First-principles data

La2Rh5InSi2 [P4/mbm]
functional: r2SCAN
E_f: -0.89 eV/atom

La2InBi4 [P-4m2]
functional: r²SCAN+rVV10
E_f: -0.75 eV/atom

LaCu2InGe [P4/nmm]
functional: r2SCAN
E_f: -0.54 eV/atom

C18H15BrNO3P [P-1]
functional: r²SCAN+rVV10
E_f: -0.20 eV/atom

Na4PbGe2Se6 [C2]
functional: r²SCAN+rVV10
E_f: -0.93 eV/atom

MnFe3 [Imm2]
functional: r2SCAN
E_f: 0.16 eV/atom

C20H28N2O10 [P-1]
functional: r²SCAN+rVV10
E_f: -0.47 eV/atom

Ca4YPd5 [P4/mmm]
functional: r2SCAN
E_f: -0.72 eV/atom

CeCu5Au [Pnma]
functional: r2SCAN
E_f: -0.23 eV/atom

In2O3 [C2/m]
functional: r2SCAN
E_f: -1.76 eV/atom
observed: In2O3 (bixbyite, Ia-3): formation enthalpy = -926 kJ/mol

Y6Pd2Si [P-62m]
functional: r2SCAN
E_f: -0.56 eV/atom

Ac(CN2)F [Cmcm]
functional: r2SCAN
E_f: -1.94 eV/atom

Pr6Fe13Ge [I4/mcm]
functional: r2SCAN
E_f: -0.08 eV/atom

Sr3SeO6 [R-3]
functional: r2SCAN
E_f: -2.29 eV/atom

RbK2AgO [P4/mmm]
functional: r²SCAN+rVV10
E_f: -0.61 eV/atom

NaCrVCl6 [P-31c]
functional: r²SCAN+U
E_f: -1.64 eV/atom